DFT results

formula, system, method, lowest Γ-point phonon frequency excluding acoustic modes (imaginary reported as negative) [cm-1]
B3 zinc oxide, "uniaxially strained by +3% along [111], zero transverse strain", Tersoff (force field), 632.1